Task: estimate the r²SCAN+U result for cadmium iron oxide (space group R3m, rhombohedral).
Answer: magnetic moment 0.7 μB per atom

Q: What does HSE06 give for HfFe3Ba4O12 (space group Cm, monoclinic)?
A: The magnetic moment is 0.0 μB per atom.

Q: What does PBE give for Ru3VTa2 (space group Cmmm, orthorhombic)?
A: The magnetic moment is 0.0 μB per atom.

Q: What does PBEsol give for Fe2BaS3 (space group Cmcm, orthorhombic)?
A: The magnetic moment is 0.0 μB per atom.

Task: estimate the r²SCAN result for GaOHF2 (space group C2/c, monoclinic).
Answer: magnetic moment 0.0 μB per atom

Task: estimate the PBE result for Sc3CoNi2Sb3 (space group I-4m2).
Answer: magnetic moment 0.0 μB per atom

Q: What does r²SCAN give for Au3KTe2 (space group C2/m, monoclinic)?
A: The magnetic moment is 0.0 μB per atom.

Q: What does r²SCAN+rVV10 give for BeHF (space group Cmce, orthorhombic)?
A: The magnetic moment is 0.0 μB per atom.

Task: estimate the r²SCAN+rVV10 result for AgAl2Te3Br (space group Cm).
Answer: magnetic moment 0.0 μB per atom

Task: estimate the PBE result for LiCo6Ge6 (space group P6/mmm).
Answer: magnetic moment 0.0 μB per atom

Q: What does r²SCAN+U give for Fe5Li3O12 (space group R3, rhombohedral) (remark: the magnetic order is undecided)?
A: The magnetic moment is 0.2 μB per atom.

Task: estimate the r²SCAN result for MnVTi2As2 (space group P-4m2, tetragonal).
Answer: magnetic moment 0.0 μB per atom

Q: What does PBE give for Ta2Re3O15 (space group R-3m)?
A: The magnetic moment is 0.0 μB per atom.

Q: What does r²SCAN+rVV10 give for TlRbGeTe4 (space group I-4, tetragonal)?
A: The magnetic moment is 0.0 μB per atom.

Task: estimate the PBE result for FeMn3 (space group P6_3/mmc, hexagonal).
Answer: magnetic moment 0.0 μB per atom

Task: estimate the r²SCAN+rVV10 result for rubidium cyanate (space group Ama2, orthorhombic).
Answer: magnetic moment 0.0 μB per atom

Task: estimate the r²SCAN+rVV10 result for bismuth oxysulphide (space group C2/m, monoclinic).
Answer: magnetic moment 0.0 μB per atom

Task: estimate the r²SCAN+rVV10 result for Mg7Zr3As4Se6 (space group R-3m).
Answer: magnetic moment 0.0 μB per atom

Task: estimate the PBE result for Ti2NSe (space group P6_3/mmc, hexagonal).
Answer: magnetic moment 0.0 μB per atom

Q: What does r²SCAN give for Nb3Zr (space group Cmmm, orthorhombic)?
A: The magnetic moment is 0.0 μB per atom.

Task: estimate the PBE result for barium sulphate (space group F-43m, cubic).
Answer: magnetic moment 0.0 μB per atom

Q: What does r²SCAN give for MgKBr3 (space group Pnma, orthorhombic)?
A: The magnetic moment is 0.0 μB per atom.

Q: What does r²SCAN+D4 give for (C5H6S4Br)2(Br2)(Br3)2 (space group P-1)?
A: The magnetic moment is 0.0 μB per atom.

Task: estimate the r²SCAN+rVV10 result for IrLaI (space group P4/nmm, tetragonal).
Answer: magnetic moment 0.0 μB per atom